DFT results

Task: estimate the r²SCAN result for SiGe(110) contacted by YNi.
Answer: areal energy density of the interface -1.04 J/m^2

Task: estimate the r²SCAN result for LaSe on β-Ga2O3(-201).
Answer: areal energy density of the interface -2.53 J/m^2

Task: estimate the r²SCAN result for Ga2AsP(001) contacted by LaSi2.
Answer: areal energy density of the interface 0.14 J/m^2

Task: estimate the r²SCAN result for Si(111) contacted by ZrPt3.
Answer: areal energy density of the interface 0.48 J/m^2